{"compound": "CuCdAlTe3", "space_group": "C222", "method": "HSE", "volume [Å³/atom]": 30.0}